First-principles data

1. Sc4C3 (space group #220), Bi_Sc defect, 1 in every 16 substituted: MACE-MPA-0 (machine-learned potential) ΔE_sub 3.4 eV
2. 1T-PdTe2, Al_Pd defect, 1 in every 9 substituted: DFT (PBEsol) ΔE_sub 0.4 eV
3. WC-type NbN, Ru_Nb defect, 1 in every 18 substituted: PET-MAD-S 1.6 (machine-learned potential) ΔE_sub 3.5 eV
4. Nb2AuC (space group R-3m), Cd substituting for Au, 1 in 7: DFT (PBEsol) ΔE_sub 0.3 eV